{"formula": "SrGe(BO3)2", "sg": "R-3, No. 148", "xc": "GW (G₀W₀@r2SCAN)", "calculated electronic band gap [eV]": 7.77}
{"formula": "ordered K0.5Na0.5N3", "sg": "P2/m, No. 10", "xc": "PBE0", "calculated electronic band gap [eV]": 6.53}
{"formula": "BeF2", "sg": "I-4, No. 82", "xc": "DFT-PBE", "calculated electronic band gap [eV]": 8.18}
{"formula": "LuCo4As2", "sg": "P42/mnm", "xc": "DFT-r2SCAN", "calculated electronic band gap [eV]": 0.00}
{"formula": "RbMgF3", "sg": "P63/mmc, No. 194", "xc": "DFT-r2SCAN", "calculated electronic band gap [eV]": 7.77}
{"formula": "Fe(OH)2F", "sg": "C2", "xc": "DFT-HSE06", "calculated electronic band gap [eV]": 4.16}
{"formula": "Sr2FeSnO5", "sg": "Ima2, No. 46", "xc": "r2SCAN+U", "calculated electronic band gap [eV]": 0.60}
{"formula": "arsenolite (As4O6)", "xc": "r2SCAN+rVV10", "calculated electronic band gap [eV]": 4.52, "measured": "band gap 4.0 eV (senarmontite type)"}
{"formula": "Co2O(PO4)", "sg": "I41/amd, No. 141", "xc": "r2SCAN+U", "calculated electronic band gap [eV]": 0.00}
{"formula": "Na2(BF4)F", "sg": "I-42m", "xc": "DFT-HSE06", "calculated electronic band gap [eV]": 7.01}
{"formula": "CaNb2O4", "sg": "Pmc21, No. 26", "case": "start: r²SCAN", "xc": "GW (G₀W₀@r2SCAN)", "calculated electronic band gap [eV]": 1.93}
{"formula": "Cu2MgSiS4", "sg": "I-4", "xc": "DFT-r2SCAN", "calculated electronic band gap [eV]": 2.22, "measured": "Cu2MgSiS4 (orthorhombic, Pmn21): band gap 3.2 eV"}
{"formula": "ErRhBe", "sg": "Pnma, No. 62", "xc": "DFT-PBE", "remark": "4f levels left out", "calculated electronic band gap [eV]": 0.00}
{"formula": "LiBC3", "sg": "Cm, No. 8", "xc": "DFT-HSE06", "calculated electronic band gap [eV]": 0.00}
{"formula": "Rb2ZnSiS4", "sg": "I-4", "xc": "DFT-HSE06", "calculated electronic band gap [eV]": 4.39}
{"formula": "Rb2AgBiBr6", "sg": "Fm-3m, No. 225", "xc": "DFT-HSE06", "calculated electronic band gap [eV]": 2.18}